Simulation summary

Nb3AlC (space group Cmcm), dilute Ti solute by r²SCAN → heat of solution of Ti -0.45 eV, heat of solution of Ti at saturation 0.17 eV, change of volume by one atom of Ti -1.7 Å³